First-principles data

With GGA-PBEsol, we obtain for MgCd2HgSe4 (space group Pmm2) a lowest optical phonon at the zone centre (negative if imaginary) of 25.99 cm⁻¹, a mean lattice thermal conductivity at 300 K of 1.883 W/(m K) and a mean lattice thermal conductivity at 300 K with a single isotope of each element of 1.901 W/(m K).
Calculations on L12 NbRh3 with HSE yield a lowest optical phonon at the zone centre (negative if imaginary) of 147.6 cm⁻¹.
Calculations on FO2Pd (space group C222_1) with r²SCAN yield a lowest optical phonon at the zone centre (negative if imaginary) of 126.4 cm⁻¹.
With HSE, we obtain for CaIrSn (space group P4/nmm) (P = 1.5 GPa) a lowest optical phonon at the zone centre (negative if imaginary) of 94.16 cm⁻¹.
Calculations on ordered In0.6Ga0.2Al0.2P (space group R3m) with r²SCAN yield a lowest optical phonon at the zone centre (negative if imaginary) of 43.80 cm⁻¹, a mean lattice thermal conductivity at 300 K of 28.01 W/(m K), a lattice thermal conductivity across the c axis at 300 K of 32.05 W/(m K), a lattice thermal conductivity along the c axis at 300 K of 19.92 W/(m K) and a mean lattice thermal conductivity at 300 K with a single isotope of each element of 28.31 W/(m K).
With rVV10, we obtain for BrCsF3OTa (space group P1) a lowest optical phonon at the zone centre (negative if imaginary) of 57.13 cm⁻¹.
Calculations on LaLuScMg3 (space group I4/mmm) with GGA-PBEsol yield a lowest optical phonon at the zone centre (negative if imaginary) of 53.40 cm⁻¹.
With r²SCAN, we obtain for CdCu2S2Se2Sn (space group Fmm2) a lowest optical phonon at the zone centre (negative if imaginary) of 52.36 cm⁻¹, a mean lattice thermal conductivity at 300 K of 4.992 W/(m K) and a mean lattice thermal conductivity at 300 K with a single isotope of each element of 5.037 W/(m K).
With HSE03, we obtain for OsY (space group P6_3/mmc) a lowest optical phonon at the zone centre (negative if imaginary) of 81.80 cm⁻¹.
Calculations on LaY (space group P-6m2) with GGA-PBEsol yield a lowest optical phonon at the zone centre (negative if imaginary) of 52.92 cm⁻¹.
Calculations on Cr2MoVN4 (space group P3m1) with r²SCAN yield a lowest optical phonon at the zone centre (negative if imaginary) of 162.1 cm⁻¹.
With GGA-PBEsol, we obtain for O6SbSr2Y (space group C2/m) a lowest optical phonon at the zone centre (negative if imaginary) of 70.61 cm⁻¹, a mean electronic relative permittivity of 4.029 and a long-wavelength refractive index (mean over directions) of 2.007.